At the r2SCAN + Landauer transport level, Al on the Si site at the (110) twin boundary in MnP-type NiSi (number of solute atoms per unit GB area = 2.94 nm⁻²) (remark: this method missed its lab check on pure metals' clean boundaries; may not be converged) shows a specific resistance added to the clean boundary's of 0.1 fΩ m², a specific resistance of 1.27 fΩ m², a mean electron reflection probability of 43.5 % and a Landauer conductance per area of 0.3420 ×10¹⁵ S/m².
At the harmonic transition-state theory on RPBE//rev-vdW-DF2 level, the reaction Al(CH3)2* + WOCl4* → Al(CH3)2Cl* + WOCl3* on W(110) (remark: the saddle is only one stage's, and another may be higher; the barrier may be too low, as DFT didn't follow the whole path; DFT didn't follow the whole path) shows a log10 of the forward rate constant in s⁻¹ (200 °C, per site at unit coverages) of 6.5, a log10 of the forward rate constant in s⁻¹ (300 °C, per site at unit coverages) of 7.3, a log10 of the forward rate constant in s⁻¹ (400 °C, per site at unit coverages) of 7.9 and a log10 of the backward rate constant in s⁻¹ (300 °C, per site at unit coverages) of -2.0.
According to ωB97M-V/SMD//B3LYP-D4 with no outer waters, aqueous [Mo(OH)2(H2O)4]⁺ (octahedral, quartet) has an intrinsic atomic orbital charge on Mo of 1.47 e, a mean intrinsic atomic orbital charge per water ligand of 0.17 e, a mean intrinsic atomic orbital charge per hydroxide ligand of -0.58 e, an intrinsic atomic orbital charge on the most positive H of 0.442 e and a spin population on Mo of 2.80.
According to HSE06 (relaxed in HSE06) + transition-state theory with r2SCAN prefactors, V_O in a-In-Ga-Zn-O (In:Ga:Zn = 2:3:1) (sample-averaged) (remark: a learned potential made the glass; not checked against measurements) has a log10 of the defect's diffusivity in cm²/s (at 100 °C, Fermi level at the conduction band minimum, with trapping at charge 0) of -22.1, a log10 of the defect's diffusivity in cm²/s (at 200 °C, Fermi level at the conduction band minimum, with trapping at charge 0) of -17.7, a log10 of the defect's diffusivity in cm²/s (at 300 °C, Fermi level at the conduction band minimum, with trapping at charge 0) of -14.8 and a log10 of the defect's diffusivity in cm²/s (at 400 °C, Fermi level at the conduction band minimum, with trapping at charge 0) of -12.8.